At the LAK level, a neutral gallium antisite on the aluminum site in ordered In0.5Ga0.25Al0.25As [R3m, rhombohedral] (32-atom cell, μi = μi(pure element)) (remark: doubtful: it includes the strain energy of another functional's geometry) shows a defect formation enthalpy ΔHf of 0.21 eV. At the PET-OMat-S (machine-learned potential) level, the neutral nickel self-interstitial in Ni2RhSc4 [R-3m, rhombohedral] (28-atom cell, μi = μi(pure element)) shows a defect formation enthalpy ΔHf of -1.00 eV. According to rVV10, the neutral tellurium vacancy (site 2 of 4) in VZr2HfTe8 [P2/m, monoclinic] (24-atom cell, μi = μi(pure element)) has a defect formation enthalpy ΔHf of 2.75 eV. According to rVV10, the neutral antimony vacancy (site 3 of 4) in ordered Sn0.5Ge0.5Sb2Te4 [Pm, monoclinic] (28-atom cell, μi = μi(pure element)) has a defect formation enthalpy ΔHf of 1.20 eV.